Calculated properties

According to rev-vdW-DF2, solid Fe(phen)2(CNS)2 (molecular crystal, space group Pbcn, 4 formula units per primitive cell) has a mean Fe-N bond length of 2.136 Å, a shortest intermolecular N-H contact of 2.43 Å, a shortest intermolecular S-C contact of 3.23 Å, a shortest intermolecular C-H contact of 2.58 Å and a shortest intermolecular Fe-C contact of 4.20 Å.